First-principles data

C32H26CoF6N4O6 (space group P-1) by r2SCAN+rVV10 -> field gradient Vzz (Co) 11.5 ×10²¹ V/m², field gradient's asymmetry (Co) 0.72, quadrupole coupling size (Co) 117 MHz, highest NQR line (Co) 23.6 MHz
La<sub>6</sub>Bi<sub>5</sub>Se (space group C2/m, monoclinic) by r2SCAN+rVV10 -> field gradient Vzz (Se) 0.28 ×10²¹ V/m², field gradient's asymmetry (Se) 0.41
TiS<sub>2</sub>I<sub>2</sub> (space group C2/m, monoclinic) by r2SCAN+rVV10 -> field gradient Vzz (Ti) 1.46 ×10²¹ V/m², field gradient's asymmetry (Ti) 0.62, quadrupole coupling size (Ti) 8.73 MHz, highest NQR line (Ti) 1.79 MHz, field gradient Vzz (I) -30.2 ×10²¹ V/m², field gradient's asymmetry (I) 0.75
Er5Tl3 (space group P63/mcm) by r2SCAN meta-GGA -> field gradient Vzz (Tl) 39.9 ×10²¹ V/m², field gradient's asymmetry (Tl) 0.14
NaInCr<sub>2</sub>O<sub>8</sub>·2H<sub>2</sub>O (space group C2/m, monoclinic) by r2SCAN meta-GGA -> field gradient Vzz (Na) -0.62 ×10²¹ V/m², field gradient's asymmetry (Na) 0.56, quadrupole coupling size (Na) 1.57 MHz, highest NQR line (Na) 0.825 MHz, field gradient Vzz (In) -1.11 ×10²¹ V/m², field gradient's asymmetry (In) 0.34
AuI (space group Cmme) by r2SCAN+rVV10 -> field gradient Vzz (I) -60.7 ×10²¹ V/m², field gradient's asymmetry (I) 0.86, quadrupole coupling size (I) 1010 MHz, highest NQR line (I) 273 MHz
Sc<sub>3</sub>Zr<sub>4</sub>TaN<sub>8</sub> (space group R-3m, rhombohedral) by r2SCAN meta-GGA -> field gradient Vzz (Sc) 0.25 ×10²¹ V/m², field gradient's asymmetry (Sc) 0.70, quadrupole coupling size (Sc) 1.33 MHz, highest NQR line (Sc) 0.271 MHz, field gradient Vzz (Ta) 2.72 ×10²¹ V/m², field gradient's asymmetry (Ta) 0.00
LaMg<sub>2</sub>Ga<sub>2</sub> (space group P4/mmm, tetragonal) by r2SCAN meta-GGA -> field gradient Vzz (La) 6.55 ×10²¹ V/m², field gradient's asymmetry (La) 0.00, quadrupole coupling size (La) 32.6 MHz, highest NQR line (La) 6.99 MHz, field gradient Vzz (Mg) 0.98 ×10²¹ V/m², field gradient's asymmetry (Mg) 0.19
Ba2PdBi2 (space group C2/m) by r2SCAN+rVV10 -> field gradient Vzz (Pd) 3.11 ×10²¹ V/m², field gradient's asymmetry (Pd) 0.05, quadrupole coupling size (Pd) 49.7 MHz, highest NQR line (Pd) 14.9 MHz
Sc5CCl8 (space group C2/m) by r2SCAN meta-GGA -> field gradient Vzz (C) -0.50 ×10²¹ V/m², field gradient's asymmetry (C) 0.08
Y<sub>8</sub>Pd<sub>24</sub>Al (space group Pm-3m, cubic) by r2SCAN meta-GGA -> field gradient Vzz (Y) -0.06 ×10²¹ V/m², field gradient's asymmetry (Y) 0.00, field gradient Vzz (Al) 0.00 ×10²¹ V/m²
Y<sub>2</sub>Mo<sub>4</sub>Al<sub>3</sub>C<sub>3</sub> i-MAX phase by r2SCAN meta-GGA -> field gradient Vzz (Y) -2.70 ×10²¹ V/m², field gradient's asymmetry (Y) 0.81
Tl2YBiS4 (space group P2/m) by r2SCAN+rVV10 -> field gradient Vzz (Y) 1.83 ×10²¹ V/m², field gradient's asymmetry (Y) 0.27, field gradient Vzz (Bi) 3.68 ×10²¹ V/m², field gradient's asymmetry (Bi) 0.04, quadrupole coupling size (Bi) 37.6 MHz, highest NQR line (Bi) 6.26 MHz
FrK2CoO2 (space group I4/mmm) by r2SCAN meta-GGA -> field gradient Vzz (Fr) -9.53 ×10²¹ V/m², field gradient's asymmetry (Fr) 0.02, field gradient Vzz (K) 3.92 ×10²¹ V/m², field gradient's asymmetry (K) 0.00, quadrupole coupling size (K) 5.72 MHz, highest NQR line (K) 2.86 MHz
GeTe<sub>2</sub>O<sub>6</sub> (space group C2/c, monoclinic) by r2SCAN meta-GGA -> field gradient Vzz (Ge) -5.13 ×10²¹ V/m², field gradient's asymmetry (Ge) 0.51, quadrupole coupling size (Ge) 24.3 MHz, highest NQR line (Ge) 3.97 MHz, field gradient Vzz (Te) -47.7 ×10²¹ V/m², field gradient's asymmetry (Te) 0.28
Y<sub>4</sub>Cu<sub>3</sub>Ga (space group Pmm2, orthorhombic) by r2SCAN meta-GGA -> field gradient Vzz (Ga) 6.65 ×10²¹ V/m², field gradient's asymmetry (Ga) 0.04, quadrupole coupling size (Ga) 27.5 MHz, highest NQR line (Ga) 13.7 MHz
Zr<sub>2</sub>GeC MAX phase by r2SCAN meta-GGA -> field gradient Vzz (Zr) 1.11 ×10²¹ V/m², field gradient's asymmetry (Zr) 0.00, quadrupole coupling size (Zr) 4.72 MHz, highest NQR line (Zr) 1.42 MHz, field gradient Vzz (Ge) -21.7 ×10²¹ V/m², field gradient's asymmetry (Ge) 0.00
La<sub>6</sub>ScSe<sub>8</sub> (space group Fm-3m, cubic) by r2SCAN+rVV10 -> field gradient Vzz (La) 3.08 ×10²¹ V/m², field gradient's asymmetry (La) 0.47, quadrupole coupling size (La) 15.4 MHz, highest NQR line (La) 3.21 MHz, field gradient Vzz (Sc) 0.00 ×10²¹ V/m²
La2Pd6Si (space group P-3m1) by r2SCAN meta-GGA -> field gradient Vzz (La) -3.90 ×10²¹ V/m², field gradient's asymmetry (La) 0.00, quadrupole coupling size (La) 19.4 MHz, highest NQR line (La) 4.16 MHz, field gradient Vzz (Pd) -11.0 ×10²¹ V/m², field gradient's asymmetry (Pd) 0.74
TiCr<sub>2</sub>Si<sub>6</sub> (space group C222, orthorhombic) by r2SCAN meta-GGA -> field gradient Vzz (Ti) -1.90 ×10²¹ V/m², field gradient's asymmetry (Ti) 0.30, quadrupole coupling size (Ti) 11.4 MHz, highest NQR line (Ti) 2.42 MHz, field gradient Vzz (Cr) 1.83 ×10²¹ V/m², field gradient's asymmetry (Cr) 0.87
Ta<sub>4</sub>BTe<sub>8</sub> (space group Pbam, orthorhombic) by r2SCAN+rVV10 -> field gradient Vzz (B) -0.30 ×10²¹ V/m², field gradient's asymmetry (B) 0.14, quadrupole coupling size (B) 0.298 MHz, highest NQR line (B) 0.149 MHz
W<sub>2</sub>Ni<sub>5</sub>Pt<sub>5</sub> (space group C2/m, monoclinic) by r2SCAN meta-GGA -> field gradient Vzz (W) 6.09 ×10²¹ V/m², field gradient's asymmetry (W) 0.77
BaLaGe<sub>2</sub> (space group Cmcm, orthorhombic) by r2SCAN meta-GGA -> field gradient Vzz (Ba) -6.78 ×10²¹ V/m², field gradient's asymmetry (Ba) 0.52, quadrupole coupling size (Ba) 38.7 MHz, highest NQR line (Ba) 20.2 MHz, field gradient Vzz (La) 9.27 ×10²¹ V/m², field gradient's asymmetry (La) 0.27
Y<sub>2</sub>Cu<sub>2</sub>Bi (space group P4/mbm, tetragonal) by r2SCAN meta-GGA -> field gradient Vzz (Bi) -41.8 ×10²¹ V/m², field gradient's asymmetry (Bi) 0.00, quadrupole coupling size (Bi) 427 MHz, highest NQR line (Bi) 71.1 MHz